CdSnAsSb (Cc, No. 9), (010) facet, 17.9 Å slab | r2SCAN meta-GGA | VBM depth below vacuum 4.94 eV
WPt3 (Pmmn, No. 59), neutral W on the Pt site (site 2 of 2), 32-atom simulation cell | r2SCAN+SOC | density of states within about 0.4 eV of the Fermi energy 0.599 states/eV per atom
La6Ge2Te3S (P-1, No. 2), neutral La vacancy (next to 1 Ge, 2 S and 3 Te), supercell size: 36 atoms, reference: pure elements | GGA-PBEsol | E_form 3.20 eV
Sb4Te3 (R-3m, No. 166), substitutional vanadium impurity at the Sb site (6-fold site), 1 in every 16 substituted | GGA-PBEsol (remark: doubtful: the moment doesn't fit the electron count, so bands are partly filled on this k-mesh) | total spin moment m_s of the cell 2.39 μ_B | maximum spin magnetic moment on a single atom 2.189 μ_B
FeCoHfSi2 (I-4m2), Mn substituting for Co, 1 in 5 | GGA-PBEsol | unit-cell parameter a 3.744 Å | length of lattice vector c 9.409 Å | average of the 4 shortest interatomic distances from the doping site 2.267 Å | atomic volume change ΔΩ/Ω_0 0.634 %
Mg3Ga (Pm-3m, No. 221), (311) facet, 11.7 Å slab | HISS | theoretical energy band gap 0.00 eV
Cu6InSn (P-6m2, No. 187), (11-20) facet, 13.6 Å slab | HISS | theoretical energy band gap 0.00 eV
In2S3 (P21/m), (100) surface, 12.4 Å film | r2SCAN meta-GGA (remark: doubtful: it includes the strain energy of another functional's geometry) | E_surf 0.39 J/m2
Cs2CuMnCl6 (I4/mmm), neutral Cs vacancy, 30-atom cell, from the pure elements | r2SCAN meta-GGA (remark: doubtful) | E_form 4.77 eV
famatinite (Cu3SbS4) | r2SCAN+rVV10 | density of states within about 0.4 eV of the Fermi energy 0.228 states/eV per atom
RbC (Pnma, No. 62), neutral C vacancy (5-fold site), 32-atom simulation cell | HSE06 hybrid DFT | mean outward displacement of first-shell atoms from the defect site -0.483 Å | greatest distance moved by any host atom 0.485 Å
TaTi2Fe (Ama2, No. 40) | r2SCAN meta-GGA | average nearest-neighbor distance around Ti (CN = 14) 2.887 Å
Cd2Hg8Se3S5Te2 (C2, No. 5) | B1WC (remark: doubtful: it includes the strain energy of another functional's geometry) | mixing enthalpy with respect to I-4m2 CdHg4Se4Te and I-4m2 CdHg4S4Te 10.00 meV atom⁻¹
MgY2Au (P4/mmm, No. 123) | MACE-MPA-0 (machine-learned potential) | E_form -0.48 eV atom⁻¹
SrAgTaS4 (P21/m) | GGA-PBEsol | directionally averaged hole effective mass (harmonic mean) 1.137 m0
Ti5Mn4Fe (P4/mmm, No. 123) | PET-OMat-S (machine-learned potential) | modulus of rigidity (Hill average) 59.82 GPa | Young's modulus (Voigt–Reuss–Hill average) 159.4 GPa | C11 278.6 GPa | C12 100.4 GPa | C13 98.45 GPa | C33 277.6 GPa